At the PBEsol level, the (110) surface of NbRu5Al4 [P4/mmm] (8.6 Å film) shows a density of states N(E) averaged over approximately EF ± 0.2 eV of 0.837 states/eV per atom.
According to v2-sregTM, the (10-10) surface of La6In2Sb [P-62m] (7.5 Å thick layer) has a density of states N(E) averaged over approximately EF ± 0.2 eV of 1.690 states/eV per atom.
According to LDA, Y3RhIn2Al3 [P-62m] (remark: doubtful) has a density of states N(E) averaged over approximately EF ± 0.2 eV of 0.421 states/eV per atom.
According to MACE-MPA-0 (machine-learned potential), a neutral As interstitial in Ga2Al5As7 [Cm] (42-atom cell, from the pure elements) (remark: doubtful) has a formation enthalpy of 2.79 eV.
At the PBEsol+SOC level, B2 TmAu shows a theoretical bandgap energy of 0.00 eV.
According to PET-OMat-S (machine-learned potential), Cu substituting for Ni (next to 8 Al, 4 Ir, 1 Ni and 1 Pt) in IrPtNi2Al4 [Cm] (site fraction 1/8) has an energy of substitution of 0.74 eV.
According to LAK, Ge3Si2C3 [Fmm2] has a theoretical width of the largest electronic gap close to EF of 0.762 eV and a theoretical ε(lowest unoccupied) − ε(highest occupied) of 0.762 eV.
According to r2SCAN, TaMo2B2 [P4/mbm] has an E_f of -0.49 eV per atom.
According to PBEsol, a neutral Si vacancy defect in Co9B2Si4 [I-42m] (30-atom cell, μi = μi(pure element)) has a formation enthalpy of 3.42 eV.
At the r2SCAN level, the (11-20) surface of GaAlAsSb [R3m] (8.4 Å film) shows a theoretical lowest direct bandgap of 1.506 eV.
According to PBEsol, the (11-20) surface of CaYTeSe [R3m] (4.2 Å film) has an electron work function of 2.83 eV.
According to r2SCAN, In6Te2SeS12 [I4/m] has a mean atomic volume of 26.0 Å^3/atom.
At the HSE06+D3(BJ) level, a sheet of Bi3Te4 [R-3m] (2 monolayers) shows an electron work function of 4.35 eV.
At the PET-OMat-S (machine-learned potential) level, Ru substituting for Fe in FeAl3 [P42/mnm] (1 in 8) shows an energy of substitution of -0.49 eV.
According to r2SCAN, Gd2O2Te [I4/mmm] has a highest spin moment of any atom of 6.754 Bohr magnetons.
According to PBEsol, the (10-10) surface of Au3Cu2Zn3 [P-62m] (12.1 Å thick layer) has a specific surface energy of 1.19 J/m².